Computed values

HSE06 on r²SCAN+rVV10 geometries predicts that SnS-structured monolayer SiGeSeTe with Si and Se uppermost and Ge and Te lowermost (with no polar displacement, on the polar form's lattice) (remark: not checked against measurements) has an E − E_polar of 630.26 meV per 4-atom cell. LDA gives an SnS-type monolayer of Pb2STe (Pb and S above, Pb and Te below) (in a form with the polar displacement turned along the zigzag axis, on the polar form's lattice) (remark: not checked against measurements) an E − E_polar of 17.86 meV per 4-atom cell. LDA gives SnS-structured monolayer PbGeSSe with Ge and Se uppermost and Pb and S lowermost (in a form that is relaxed from a start with the two planes slid opposite ways, and the metals close together between the chalcogens, on the polar form's lattice) (remark: not checked against measurements) an E − E_polar of 417.97 meV per 4-atom cell. r²SCAN predicts that an SnS-type monolayer of SnGeSe2 (Ge and Se above, Sn and Se below) (in a form with no polar shift, on the polar form's lattice) (remark: not checked against measurements) has an E − E_polar of 483.58 meV per 4-atom cell. r²SCAN predicts that SnS-structured monolayer SnGeSSe with Ge and Se uppermost and Sn and S lowermost (nonpolar reference, fully relaxed) (remark: not checked against measurements) has an E − E_polar of 131.55 meV per 4-atom cell. r²SCAN predicts that monolayer SiS (SnS type) (nonpolar reference, fully relaxed) (remark: not checked against measurements; the gap closes away from the polar form, so it's sensitive to the k-mesh; the gap closes, so it's sensitive to the k-mesh) has an E − E_polar of 581.74 meV per 4-atom cell. LDA gives SnS-structured monolayer SnSiSSe with Si and S uppermost and Sn and Se lowermost (with no polar displacement, on the polar form's lattice) (remark: not checked against measurements; the gap closes away from the polar form, so it's sensitive to the k-mesh) an E − E_polar of 532.84 meV per 4-atom cell. PBEsol predicts that a Janus monolayer of SnS-type SiGeTe2 with the SiTe half above and the GeTe half below (in a form that is relaxed from a start with the two planes slid opposite ways, and the metals close together between the chalcogens, on the polar form's lattice) (remark: not checked against measurements; the gap closes, so it's sensitive to the k-mesh) has an E − E_polar of -139.73 meV per 4-atom cell. LDA predicts that monolayer GeS (SnS type) (at +2% biaxial strain, in a form that is relaxed from a start with the two planes slid opposite ways, and the metals close together between the chalcogens, on the polar form's lattice) (remark: not checked against measurements) has an E − E_polar of 115.90 meV per 4-atom cell. PBEsol gives the SnS-type monolayer Si2SeTe with Si and Se in the upper half and Si and Te in the lower half (with no polar displacement, on the polar form's lattice) (remark: not checked against measurements; the gap closes away from the polar form, so it's sensitive to the k-mesh; the gap closes, so it's sensitive to the k-mesh) an E − E_polar of 74.53 meV per 4-atom cell.